crystal & case & method & remark & log10 of an upper bound on the high-pressure rate constant in s⁻¹ (200 °C) & log10 of an upper bound on the high-pressure rate constant in s⁻¹ (300 °C) & log10 of an upper bound on the high-pressure rate constant in s⁻¹ (400 °C) \\
\hline
the gas-phase reaction SnH2(NH3) → SnH2 + NH3 & - & a collision-limit estimate on ωB97M-V//PBE0-D3(BJ) & not checked against measurements & 7.5 & 9.0 & 10.1 \\
gas-phase reaction Zn(Me-amd)2 → Zn(Me-amd) + Me-amd & Me-amd: N,N'-dimethylacetamidinato & a collision-limit estimate on ωB97M(2)//PBE0-D3(BJ) & not checked against measurements & -20.4 & -13.3 & -8.3 \\
gas-phase reaction La(OEt)3 → La(OEt)2 + OEt & - & a collision-limit estimate on r²SCAN-D4//PBE0-D3(BJ) & not checked against measurements & -27.9 & -19.7 & -13.9 \\
the gas-phase reaction GaMe2(acac) → GaMe2 + acac & acac: acetylacetonato & a collision-limit estimate on PBE0-D3(BJ) & not checked against measurements & -28.2 & -19.7 & -13.7 \\
the gas-phase reaction Ir(allyl)(C2H4)2 → Ir(C2H4)2 + allyl & - & a collision-limit estimate on ωB97M(2)//PBE0-D3(BJ) & not checked against measurements; far from the other functionals & -13.2 & -7.5 & -3.5 \\
gas-phase reaction Y(NH2)3 → Y(NH2)2 + NH2 & - & a collision-limit estimate on ωB97M-V//PBE0-D3(BJ) & not checked against measurements & -27.1 & -19.2 & -13.6 \\
gas-phase reaction Zr(SiCl3)(NMe2)3 → Zr(NMe2)3 + SiCl3 & - & a collision-limit estimate on ωB97M-V//PBE0-D3(BJ) & not checked against measurements & -16.7 & -10.3 & -5.8 \\
gas-phase reaction ZnCl(OSiH3) → ZnCl + OSiH3 & - & a collision-limit estimate on ωB97M(2)//PBE0-D3(BJ) & not checked against measurements & -30.0 & -21.6 & -15.7 \\